DFT results

[PBEsol] tetragonal C₂GeSi₃ (100) surface (space group I4̄m2, No. 119), 9.8 Å thin film: surface energy γ = 1.18 J/m2
[r2SCAN] VHfZrNbO8 (space group I-4): largest local spin magnetic moment μ_spin = 1.491 μ_B